Computed values

We ran r2SCAN on hexagonal vanadium diboride and found that its density of states within about 0.2 eV of the Fermi energy is 0.382 states/eV per atom and its avg. Fermi velocity vF is 5.097 10⁵ m/s.
We ran r2SCAN on Ta7Pd in Pm-3 and found that its density of states within about 0.2 eV of the Fermi energy is 1.060 states/eV per atom, its Voigt–Reuss–Hill shear modulus is 86.16 GPa, its Hill-averaged Young's modulus is 227.6 GPa, its C11 is 359.1 GPa, its C12 is 137.9 GPa and its C44 is 72.86 GPa.
We ran r2SCAN on PdGe3 in Pmmn (remark: doubtful) and found that its density of states within about 0.2 eV of the Fermi energy is 0.360 states/eV per atom.
When tetragonal CoAu3 in #139 is calculated with r2SCAN (remark: not the ground state), the density of states within about 0.2 eV of the Fermi energy is 0.347 states/eV per atom, the avg. Fermi velocity vF is 6.232 10⁵ m/s, the spin polarisation in the vicinity of the Fermi level is -23.55 %, the maximum spin magnetic moment on a single atom is 2.231 Bohr magnetons and the orbital contribution to the magnetic moment of the most magnetic element is 0.096 Bohr magnetons.
We ran r2SCAN on monoclinic NbWMo in #12 (external pressure of 8 GPa) (remark: doubtful: the average over energy may be far from the value at the Fermi level itself, and can even change the other way) and found that its density of states within about 0.2 eV of the Fermi energy is 0.455 states/eV per atom.
When orthorhombic Sn2C3Si3 in #38 is calculated with SCAN+rVV10, the density of states within about 0.2 eV of the Fermi energy is 0.315 states/eV per atom.
When UCoP2 in P4/nmm is calculated with LDA, the density of states within about 0.2 eV of the Fermi energy is 1.737 states/eV per atom, the spin polarisation in the vicinity of the Fermi level is 21.87 % and the maximum spin magnetic moment on a single atom is 0.338 Bohr magnetons.
We ran TASK on MnFe3Al2 in Cmmm (at 8 GPa) and found that its density of states within about 0.2 eV of the Fermi energy is 0.902 states/eV per atom, its spin polarisation in the vicinity of the Fermi level is -46.65 % and its maximum spin magnetic moment on a single atom is 2.703 Bohr magnetons.
We ran optB88-vdW on monoclinic Y2Re2CSi2 in #12 and found that its density of states within about 0.2 eV of the Fermi energy is 0.545 states/eV per atom.
We ran r2SCAN on monoclinic Ag7Zn3 in #12 (-3% (001) biaxial strain) and found that its density of states within about 0.2 eV of the Fermi energy is 0.235 states/eV per atom, its E_strained − E_unstrained is 9.981 meV/atom and its mean in-plane normal stress in the tension-positive convention is -3.187 GPa.
When Ti2VSi3 in Amm2 (-0.5% biaxial strain in the (010) plane) is calculated with LAK, the density of states within about 0.2 eV of the Fermi energy is 0.527 states/eV per atom.
We ran r2SCAN on tetragonal CaMgNiGa2 in #123 and found that its density of states within about 0.2 eV of the Fermi energy is 0.450 states/eV per atom.
When tetragonal Ag3BiSe4 in #121 (+1.2% (001) biaxial strain) is calculated with HSE06, the density of states within about 0.2 eV of the Fermi energy is 0.210 states/eV per atom.
When tetragonal Ti2RuSi2 in #127 is calculated with HLE17, the density of states within about 0.2 eV of the Fermi energy is 0.666 states/eV per atom.
We ran WC on tetragonal Cr5W2 in #139 and found that its density of states within about 0.2 eV of the Fermi energy is 0.707 states/eV per atom.
When RuCo2NiAl4 in P4/mmm (+2.4% biaxial strain in the (100) plane, other dimensions held) is calculated with PBEsol, the density of states within about 0.2 eV of the Fermi energy is 0.479 states/eV per atom, the maximum spin magnetic moment on a single atom is 0.186 Bohr magnetons, the E_strained − E_unstrained is 17.48 meV/atom and the mean in-plane normal stress in the tension-positive convention is 9.276 GPa.
When delta′-dititanium nitride (-1.2% axial strain in the [001] direction) is calculated with OFR2, the density of states within about 0.2 eV of the Fermi energy is 0.452 states/eV per atom, the E_strained − E_unstrained is 1.664 meV/atom and the longitudinal stress in uniaxial tension (+) or compression (−) is -3.276 GPa.
We ran PBEsol on URhAl in P-62m (+2.25% uniaxial strain along [0001], other dimensions held) and found that its density of states within about 0.2 eV of the Fermi energy is 1.700 states/eV per atom, its spin polarisation in the vicinity of the Fermi level is 51.81 %, its maximum spin magnetic moment on a single atom is 1.638 Bohr magnetons, its E_strained − E_unstrained is 6.289 meV/atom and its longitudinal stress in uniaxial tension (+) or compression (−) is 4.968 GPa. As measured, unstrained URhAl (ZrNiAl type, P-62m) has an ordered moment of 0.94 μB (for U, polarized neutron diffraction).
We ran PBEsol on tetragonal GdNiSb2 in #129 and found that its density of states within about 0.2 eV of the Fermi energy is 0.675 states/eV per atom, its spin polarisation in the vicinity of the Fermi level is -15.03 % and its maximum spin magnetic moment on a single atom is 6.771 Bohr magnetons.
When tetragonal WCo2Al3 in #123 is calculated with SCAN, the density of states within about 0.2 eV of the Fermi energy is 0.513 states/eV per atom.
When monoclinic nickel germanide (NiGe) in #12 is calculated with HSE06, the density of states within about 0.2 eV of the Fermi energy is 0.242 states/eV per atom.
We ran r2SCAN on Cu2BiMnSe4 in I-42m (on the lattice of Cu2InMnSe4) and found that its density of states within about 0.2 eV of the Fermi energy is 0.307 states/eV per atom, its spin polarisation in the vicinity of the Fermi level is 75.51 % and its maximum spin magnetic moment on a single atom is 4.121 Bohr magnetons.
We ran LDA on trigonal Hf2Ni4ZnGa in #164 and found that its density of states within about 0.2 eV of the Fermi energy is 0.640 states/eV per atom.
When Ta4InSnC2 in P-6m2 is calculated with HSEsol, the density of states within about 0.2 eV of the Fermi energy is 0.341 states/eV per atom, the Voigt–Reuss–Hill shear modulus is 108.3 GPa, the Hill-averaged Young's modulus is 275.7 GPa, the C11 is 332.2 GPa, the C12 is 107.0 GPa and the C13 is 154.5 GPa.
When tetragonal AuCu2GeTe4 in #121 ((001) biaxial strain, ε∥ = +3%, ε⊥ = 0) is calculated with HSE06, the density of states within about 0.2 eV of the Fermi energy is 0.460 states/eV per atom.
When hexagonal ZnPbSi4N2 in #187 is calculated with rev-vdW-DF2, the density of states within about 0.2 eV of the Fermi energy is 0.413 states/eV per atom.
We ran r2SCAN on orthorhombic Ta4Au in #69 (+0.8% (001) biaxial strain) and found that its density of states within about 0.2 eV of the Fermi energy is 0.884 states/eV per atom, its E_strained − E_unstrained is 1.463 meV/atom and its mean in-plane normal stress in the tension-positive convention is 2.042 GPa.
We ran HSE12s on In2BiSb in P21/m (remark: doubtful) and found that its density of states within about 0.2 eV of the Fermi energy is 0.175 states/eV per atom.
We ran r2SCAN on monoclinic Ir3Se2Te4 in #12 and found that its density of states within about 0.2 eV of the Fermi energy is 0.175 states/eV per atom.
When cubic TaNi3 in #221 (lattice fixed to that of TaRh3) is calculated with MS2, the density of states within about 0.2 eV of the Fermi energy is 1.453 states/eV per atom, the avg. Fermi velocity vF is 1.186 10⁵ m/s, the spin polarisation in the vicinity of the Fermi level is 72.25 % and the maximum spin magnetic moment on a single atom is 0.243 Bohr magnetons.
We ran LDA on tetragonal Nb5MoRu4 in #123 and found that its density of states within about 0.2 eV of the Fermi energy is 1.131 states/eV per atom.
We ran r2SCAN on monoclinic MnRuIr4 in #10 and found that its density of states within about 0.2 eV of the Fermi energy is 0.819 states/eV per atom, its spin polarisation in the vicinity of the Fermi level is 17.83 % and its maximum spin magnetic moment on a single atom is 3.472 Bohr magnetons.